Simulation summary

According to BEEF-vdW, MnAl₂Pd₉ (space group P-3m1) has a formation energy of -0.47 eV atom⁻¹.
According to optB86b-vdW, CaLiLuIn (space group F-43m) (remark: without LO-TO splitting) has a highest optical phonon frequency at Γ of 274 cm^-1.
At the DFT-LDA level, RuIr₅ (space group Cmmm) (+2% biaxial strain in the (001) plane) shows a N(E) within ~0.2 eV of E_F of 0.920 states/eV per atom.
At the r²SCAN+D3(BJ) level, AuNO2F6 (space group P2/m) (at 2 GPa) (remark: without LO-TO splitting) shows a highest optical phonon frequency at Γ of 2449 cm^-1.
At the HSE06 hybrid DFT level, AgCuScAlS₄ (space group I-4) shows a calculated band gap of 2.76 eV.
At the HSE06 hybrid DFT level, Ga₄As₂PSb (space group I-4) shows a ΔE_mix vs. I-42m Ga₄P₃Sb and I-42m Ga₄As₃Sb of 4.583 meV atom⁻¹ and a hole conductivity effective mass (directional harmonic mean) of 0.142 m₀.
At the optB88-vdW level, CdAl2SnO6 (space group P-3m1) (remark: doubtful: it includes the strain energy of another functional's geometry) shows a formation energy of -2.21 eV atom⁻¹.
According to HSE06 hybrid DFT, Fr₂Rb₆Te₃Se (space group Fmm2) has an electron effective mass of 0.31 m₀.
According to HISS, SrSbPO₆ (space group P312) has a calculated minimum direct energy gap of 6.569 eV.
At the BLYP level, wurtzite GaP (space group P63mc) (+1.5% biaxial strain in the (11-20) plane) shows an E_strained − E_unstrained of 4.608 meV atom⁻¹ and a mean in-plane normal stress in the tension-positive convention of 2.190 GPa.
At the PET-OMAD-S (machine-learned potential) level, BeGa₂SiN₄ (space group I-42m) shows an average volume per atom of 9.8 Å³/atom.
According to DFT (PBEsol), BaMg₂P₂ (space group P-3m1) has a min. optical phonon freq. at Γ (imag. as negative) of 106.6 cm^-1, a Tr(κ_L)/3 at 300 K of 6.304 W/mK, a phonon thermal conductivity perpendicular to the c-axis at 300 K of 6.716 W/mK and an average κ_L at 300 K (isotopically pure) of 6.390 W/mK.
According to optB86b-vdW, Zr4CuAg (space group P4/mmm) has a N(E) within ~0.2 eV of E_F of 0.705 states/eV per atom.
According to WC, Sn3AuN (space group Pm-3m) (remark: doubtful) has a N(E) within ~0.2 eV of E_F of 0.693 states/eV per atom.
At the r2SCAN meta-GGA level, InGa₂AlSbAs₃ (space group Amm2) shows an average distance from As to its 4 nearest neighbors of 2.532 Å.
According to DFT-LDA, Sc₂Co₃Ga (space group R-3m) has a N(E) within ~0.2 eV of E_F of 1.126 states/eV per atom.
According to r2SCAN meta-GGA, VIr₂Rh (space group P4/mmm) (-1% biaxial strain in the (110) plane) has a N(E) within ~0.2 eV of E_F of 0.470 states/eV per atom, an avg. Fermi velocity v_F of 5.380 10⁵ m/s, an E_strained − E_unstrained of 6.210 meV atom⁻¹ and a mean in-plane normal stress in the tension-positive convention of -7.423 GPa.
According to r2SCAN meta-GGA, ReRhCoSi (space group F-43m) (on the lattice of MnRhCoSi) has a calculated band gap of 0.00 eV.
According to DFT-LDA, CdSiBi₂ (space group I-42d) (-2% uniaxial strain along [100]) has an E_strained − E_unstrained of 1.490 meV atom⁻¹ and an applied uniaxial stress (σ > 0 for tension) of -0.710 GPa.
According to N12, Al₄NP₂Bi (space group Pmm2) (remark: doubtful: it relaxed to a cell whose proportions differ from the given one's by over 8%; without LO-TO splitting) has a highest optical phonon frequency at Γ of 581 cm^-1.
According to r²SCAN+SOC, CaAuZn₂Sn (space group I4mm) has a formation energy of -0.46 eV atom⁻¹.
According to WC, Y2CuAl (space group Fm-3m) has an average volume per atom of 21.9 Å³/atom.
At the MEAM (force field) level, V₂Ni (space group Fmmm) (+2% biaxial strain in the (010) plane) (remark: doubtful: it relaxed to a cell whose proportions differ from the given one's by over 8%) shows an E_strained − E_unstrained of 11.07 meV atom⁻¹ and a mean in-plane normal stress in the tension-positive convention of 6.617 GPa.
At the HSE06@PBE level, antifluorite potassium sulphide shows a calculated band gap of 3.36 eV.